[r2SCAN+rVV10] hexagonal MoTe2, I substitutional on Te: Bader charge on I for defect charge state q = +1 = -0.28 e, Bader charge on I for defect charge state q = 0 = -0.33 e